DFT results

* Zr3InN2 (P63/mmc), external pressure of 16 GPa: r²SCAN volume 14.4 Å³/atom
* BiHfZr2N4 (P2/m): PBEsol density of states within about 0.2 eV of the Fermi level 0.344 states/eV per atom, shear modulus (Hill average) 102.1 GPa, Young's modulus (Hill average) 260.9 GPa, Poisson's ratio (Hill average) 0.277, longitudinal speed of sound in a polycrystal 5.732 km/s, transverse speed of sound in a polycrystal 3.183 km/s
* Ca2Ta3O8 (C2/m): r²SCAN density 7.196 g/cm³, mean distance to the nearest neighbour 2.061 Å, lattice constant a 11.75 Å, lattice constant b 6.122 Å, lattice constant c 5.190 Å, β of the conventional cell 111.8 °
* ordered Ga0.75Al0.25Sb0.25As0.75 (P3m1): BEEF-vdW formation energy -0.30 eV/atom
* GdYO4 (Cm): MACE-MPA-0 (machine-learned potential) volume 13.5 Å³/atom
* CdIrNiGa (F-43m): r²SCAN (remark: without LO-TO splitting) highest zone-center phonon 203 cm-1
* C10H12Cl2CuN4O2 (P-1): rVV10 formation energy -0.25 eV/atom
* Pt4Cu3Al (I4/mmm): LAK density of states within about 0.2 eV of the Fermi level 0.379 states/eV per atom
* Pt10FeNi (P2/m): EAM (force field) (remark: not the ground state; without LO-TO splitting) highest zone-center phonon 200 cm-1
* V2Pt3S4Se6 (P3m1), -0.75% biaxial strain parallel to (0001): r2SCAN+D3(BJ) density of states within about 0.4 eV of the Fermi level 0.422 states/eV per atom, spin polarisation near the Fermi level 66.77 %, largest spin moment on one atom 1.460 μB, energy relative to the unstrained cell 0.798 meV/atom, mean in-plane stress, positive in tension -0.964 GPa
* cadmium hexafluorozirconate (P-31c): SevenNet-l3i5 (machine-learned potential) bulk modulus 14 GPa
* HfPd2Cu (Pmmn): PET-MAD-S 1.6 (machine-learned potential) shear modulus (Hill average) 54.91 GPa, Young's modulus (Hill average) 147.1 GPa, energy relative to the I4/mmm structure 5.40 meV/atom, Poisson's ratio (Hill average) 0.339, longitudinal speed of sound in a polycrystal 4.260 km/s, transverse speed of sound in a polycrystal 2.102 km/s
* C23H11F5Se2S2 (P-1): r2SCAN+D3(BJ) bulk modulus 10 GPa
* RuRh3Al4 (P4/mmm): r²SCAN formation energy -1.11 eV/atom
* YLu2Sc3Pd6 (Immm), uniaxially strained by -1% along [001]: PBEsol volume 18.6 Å³/atom
* ordered CuGa2S3I0.5Br0.5 (P1), external pressure of 1.5 GPa: r²SCAN electron effective mass 0.26 m_e
* RbSeO4F (P-1): PBEsol electron effective mass 2.83 m_e
* CuSbAs2 (I-42d): SevenNet-0 (machine-learned potential) (remark: without LO-TO splitting) highest zone-center phonon 201 cm-1
* PbMgLa2O5 (Immm), in the unit cell of BaMgLa2O5: rSCAN hole mass (harmonic mean over directions) 0.971 m_e
* Sc2O (I41/amd): r²SCAN formation energy -2.17 eV/atom
* niobium: r²SCAN lattice constant a 3.302 Å, density 8.574 g/cm³, mean distance to the nearest neighbour 2.859 Å, shortest distance from Nb to its first shell of neighbours 2.859 Å, longest distance from Nb to its first shell of neighbours 2.859 Å [experiment: a = 3.306 Å (bcc, 295 K), density = 8.57 g/cm³ (bc cubic, 293 K)]
* NpSi2 (C2/c), +3% biaxial strain in the (001) plane: MACE-MPA-0 (machine-learned potential) volume 19.0 Å³/atom
* Y8Te3 (R-3m), at 4 GPa: optB88-vdW density of states within about 0.4 eV of the Fermi level 1.091 states/eV per atom
* Ta4FeCu3 (P4/mmm), on the lattice of Zr4FeCu3: PBEsol magnetic moment 0.14 μB/atom